We ran PBEsol on Cd3SeTe2(100) surface (space group No. 44) (d_slab = 9.0 Å) and found that its mean distance to the nearest neighbour is 2.653 Å, its distance between the film's outermost nuclei is 7.343 Å and its shortest distance between two atoms is 2.577 Å. We ran PBE on TiMo(100) surface (space group No. 65) (d_slab = 9.5 Å) and found that its mean distance to the nearest neighbour is 2.618 Å, its distance between the film's outermost nuclei is 7.811 Å and its shortest distance between two atoms is 2.570 Å.